DFT results

BiAs3Se6(010) slab [P21/m], d_slab = 3.8 Å by HSE06 (remark: doubtful: it includes the strain energy of another functional's geometry) => surface energy 0.05 J/m2
Al8Fe4U [C2/m], neutral H at an interstitial site, periodic cell with 26 atoms by GGA-PBEsol => density of states within about 0.4 eV of the Fermi level 0.924 states/eV per atom, spin polarisation near the Fermi level 22.11 %, net spin moment of the cell 12.45 μB
CdGeAsP [P1] by HSE06 => density of states within about 0.4 eV of the Fermi level 0.171 states/eV per atom
ZnB2CrO6 [R-3], neutral B-site vacancy, periodic cell with 40 atoms by r²SCAN => density of states within about 0.4 eV of the Fermi level 0.069 states/eV per atom, spin polarisation near the Fermi level 97.68 %, net spin moment of the cell 5 μB, largest spin moment on one atom 1.878 μB
FeIr3 [Pm-3m] by LDA => density of states within about 0.4 eV of the Fermi level 1.342 states/eV per atom, spin polarisation near the Fermi level 2.87 %, largest spin moment on one atom 0.757 μB
NiPt2W(100) slab [I4/mmm], d_slab = 5.7 Å by r²SCAN => mean distance to the nearest neighbour 2.604 Å, distance between the film's outermost nuclei 3.836 Å, shortest distance between two atoms 2.566 Å
Pt2PdNi3 [P3m1], (11-20) surface, 4.0 Å film by EAM (force field) => surface energy 2.24 J/m2
NiTaSrAs2 [F222] by MACE-MPA-0 (machine-learned potential) => volume 21.3 Å³/atom
Rh2SrAs2(101) slab [I4/mmm], d_slab = 15.2 Å by GGA-PBEsol => density of states within about 0.2 eV of the Fermi level 0.409 states/eV per atom
Zn6AuPd3Ni2 [I4mm] by GGA-PBEsol => volume 13.2 Å³/atom
SrPdTe [P-6m2], (11-20) surface, 4.6 Å film by PET-MAD-S 1.6 (machine-learned potential) => surface energy 0.72 J/m2
MoTi3C3(001) slab [Cmcm], d_slab = 6.4 Å by r²SCAN+SOC => theoretical band gap 0.00 eV
Mg2Zn3S4Se [Imm2], neutral Zn-on-S antisite (site 4 of 4), 30-atom cell, from the pure elements by SOGGA11 (remark: doubtful: it includes the strain energy of another functional's geometry) => defect formation energy 4.38 eV
ThNa2F6(10-10) slab [P321], d_slab = 20.7 Å by HISS (remark: doubtful: it includes the strain energy of another functional's geometry) => surface energy 0.26 J/m2
Pd3Cu [P63/mmc] by BEEF-vdW => density of states within about 0.2 eV of the Fermi level 1.271 states/eV per atom
tetragonal strontium hafnate [I4/mcm], Mg-for-Hf substitution, 1 in every 8 substituted by TM (remark: doubtful: it includes the strain energy of another functional's geometry) => substitution energy 7.68 eV
PtPdTe2Se2 [P21/c], (010) surface, 13.0 Å film by TASK => work function 4.78 eV
Bi2Cu2O2SSe [P4mm], two-dimensional structure, thickness 1 layer by rVV10 => cleavage energy 1.67 J/m2
zinc telluride(010) slab [Pmmn], d_slab = 13.2 Å by BEEF-vdW => electron affinity 3.96 eV; vs lab value: ZnTe (zincblende, F-43m): electron affinity 3.53 eV (300 K)
V4Fe5Al [P4/mmm] by MACE-MPA-0 (machine-learned potential) => volume 11.8 Å³/atom
In2NAs [Pmc21], neutral In-site vacancy (site 1 of 2), periodic cell with 32 atoms by WC => density of states within about 0.4 eV of the Fermi level 0.303 states/eV per atom
Al3Ni5 [Cmmm] by MS-PBEl => density of states within about 0.4 eV of the Fermi level 0.451 states/eV per atom
Al3GaIn3N7 [R3m], neutral In-site vacancy (site 3 of 3), periodic cell with 42 atoms by optB88-vdW (remark: doubtful: the moment doesn't fit the electron count, so bands are partly filled on this k-mesh) => theoretical gap between filled and empty levels 0.000 eV
Sc3Te4 [P-1] by GAM => density of states within about 0.4 eV of the Fermi level 0.491 states/eV per atom
fergusonite lutetium niobate, Sr-for-Lu substitution, 1 in every 4 substituted by MGGAC => net spin moment of the cell 0.998 μB, largest spin moment on one atom 0.110 μB
Ta5Ti2C7 [R-3m], Si substituting for C (site 1 of 4), 14.3% Si by r²SCAN => density of states within about 0.4 eV of the Fermi level 0.349 states/eV per atom
Zn4MoTi5 [P4/mmm], neutral Ti-site vacancy (site 3 of 3), 40-atom supercell, elemental reference states by HSE06 (remark: doubtful: it includes the strain energy of another functional's geometry) => defect formation energy 3.57 eV
Sn3In3Ni5Rh [Pmm2], Ga-for-Sn substitution (next to 3 In, 4 Ni and 2 Rh), 1 in every 6 substituted by vdW-DF3-opt2 => density of states within about 0.4 eV of the Fermi level 0.495 states/eV per atom
Hf4ZrC2N3 [C2/m], (100) surface, 14.0 Å film by GGA-PBEsol => density of states within about 0.2 eV of the Fermi level 0.286 states/eV per atom
Co7Ge2Si2 [P3m1], neutral O at an interstitial site, periodic cell with 33 atoms by GGA-PBEsol => largest shift of a host atom 0.581 Å
chalcopyrite copper aluminum diselenide, B-for-Al substitution, 1 in every 8 substituted by GGA-PBEsol => substitution energy 2.22 eV
Pt2Si3 [P63/mmc], Rh-for-Pt substitution, doped with 6.25% rhodium by r²SCAN => lattice constant a 3.898 Å, lattice constant c 12.03 Å, mean distance from the doped site to its 8 nearest neighbours 2.493 Å, change in volume per atom -0.405 %